Simulation summary

K3V5O14 (space group P31m) / r²SCAN0 / calculated maximum bandgap in the neighbourhood of the Fermi energy 4.493 eV / calculated ε(lowest unoccupied) − ε(highest occupied) 4.493 eV
gamma-Ni2SiO4, W replacing Ni (W_{Ni}), 25% W substitution / r2SCAN meta-GGA / net spin magnetisation per cell 8 μ_B
Ir4MgCd2Si (space group Amm2) / DFT-LDA / D(E) averaged from about 0.4 eV below to about 0.4 eV above EF 0.463 states/eV per atom
GaAlInN3 (space group Cc) / WC (remark: doubtful: it includes the strain energy of another functional's geometry) / enthalpy of formation -0.62 eV atom⁻¹
Sc4RhNi2 (space group R-3m) / TASK / calculated electronic band gap 0.00 eV
Cs2NbSBr5 (space group I4mm), neutral Br vacancy (site 1 of 2), 36-atom cell, from the pure elements / PET-OMat-S (machine-learned potential) / E_f 1.21 eV
SrB2C2 (space group I4/mcm), (100) slab, slab thickness = 10.8 Å / HISS / ionisation energy 4.98 eV
Al5As2P2Sb (space group Imm2) / MACE-MPA-0 (machine-learned potential) / aggregate compressional wave velocity VP 6.285 km s⁻¹ / transverse acoustic velocity vT in polycrystalline form 3.366 km s⁻¹ / θD from elastic constants 392.3 K
PbCd2ZnSe4 (space group Cm) / HSEsol / calculated smallest valence-to-conduction band gap at the same k-point 1.825 eV / harmonic mean of the directional hole effective masses 0.461 m0
HfPd2Au6, film, in (100) orientation,, slab thickness of about 12 Å, indexed in the ordered cell, Au atoms nearest the surface replaced with Cu / r2SCAN meta-GGA / D(E) averaged from about 0.2 eV below to about 0.2 eV above EF 0.398 states/eV per atom
Ga4B3P7 (space group Cm), neutral P vacancy (V_{P}) (site 2 of 7), 42 atoms per supercell, pure elements as reference / PBEsol+D3 (remark: doubtful: it includes the strain energy of another functional's geometry) / E_f 3.16 eV
Sr2Ca2Sn3PbTe8 (space group C2/m) / DFT (PBEsol) / enthalpy of formation -0.95 eV atom⁻¹
K2CaSnO4 (space group P2/m), Cl replacing O (Cl_{O}) (next to 1 Ca and 2 Sn), 1 of 16 replaced / optB88-vdW / calculated maximum bandgap in the neighbourhood of the Fermi energy 1.805 eV / calculated ε(lowest unoccupied) − ε(highest occupied) 0.000 eV
Sc3AlSe4Te2 (space group C2) / HSE06 hybrid DFT / calculated electronic band gap 1.35 eV
CrMnRh4Al2 (space group P4/mmm), Ni replacing Cr (Ni_{Cr}), 1 of 4 replaced / DFT (PBEsol) / substitution energy E_sub -0.02 eV
In4Ga3P6As (space group Imm2), Sb substituting for P (site 6 of 6), 1 in 12 / vdW-DF3-opt2 (remark: doubtful: it includes the strain energy of another functional's geometry) / substitution energy E_sub 0.64 eV
galena (PbS) (space group Fm-3m), Au replacing Pb (Au_{Pb}), 1 of 16 replaced / HSE06 hybrid DFT / calculated maximum bandgap in the neighbourhood of the Fermi energy 0.758 eV / calculated ε(lowest unoccupied) − ε(highest occupied) 0.000 eV; vs experimental value: undoped PbS (NaCl type, Fm-3m): band gap 0.42 eV
NbW5Mo4 (space group P4/mmm) / r²SCAN+SOC / volume 16.0 Å³/atom
Cs2CoSiO4 (space group Cmc21) / r2SCAN meta-GGA / largest local magnetic moment (spin contribution) 2.490 μ_B
Ba2Se3 (space group P-1), (010) surface, 14.7 Å film / r2SCAN meta-GGA / electron affinity χ 1.81 eV
In3GaSe3S (space group P1) / optB88-vdW / calculated electronic band gap 0.64 eV
AuPS2, two-dimensional (2D) nanosheet / DFT (PBEsol) (remark: doubtful) / electron affinity χ 4.00 eV
SnSSe (space group F-43m), (110) slab, slab thickness = 9.4 Å / HSE06 hybrid DFT / mean nearest-neighbour distance 2.489 Å / film thickness measured between the outermost atomic centers 7.795 Å / shortest nearest-neighbor distance 2.360 Å
6R-TaSe2, Bi replacing Se (Bi_{Se}) (site 1 of 4), 1 of 16 replaced / r²SCAN+D3(BJ) / lattice parameter a 3.462 Å / unit-cell edge length c 38.26 Å / average bond length at the dopant site (3 nearest neighbors) 2.957 Å / volume change per atom 0.868 %
V3Mo5 (space group P4/mmm) / r2SCAN meta-GGA / D(E) averaged from about 0.4 eV below to about 0.4 eV above EF 0.592 states/eV per atom
Cs3MgH5 (space group I4/mcm) / HSE06 hybrid DFT / calculated maximum bandgap in the neighbourhood of the Fermi energy 3.417 eV / calculated ε(lowest unoccupied) − ε(highest occupied) 3.417 eV
Co3AuSn2, film, in (10-10) orientation,, slab thickness of about 11 Å, indexed in the ordered cell, Sn atoms nearest the surface replaced with Si / HSE06 hybrid DFT / net magnetization 0.82 μ_B/atom
TaNb4 (space group I4/m), (001) surface, 9.8 Å film / DFT (PBEsol) / work function Φ 3.68 eV
NbIr4Al5 (space group P4/mmm), (110) slab, slab thickness = 8.4 Å / HSE06 hybrid DFT / work function Φ 4.90 eV
Hf3Nb3CoSb2 (space group P-62m) / r²SCAN+rVV10 / calculated electronic band gap 0.00 eV
RuIr2Cu2Al4 (space group C2), Au substituting for Ru, 1 in 4 / HSE12 / D(E) averaged from about 0.4 eV below to about 0.4 eV above EF 0.339 states/eV per atom
Sc4ZrAg3 (space group P4/mmm), neutral Ag vacancy (14-fold site), 32-atom cell / HSE06 hybrid DFT / D(E) averaged from about 0.4 eV below to about 0.4 eV above EF 0.782 states/eV per atom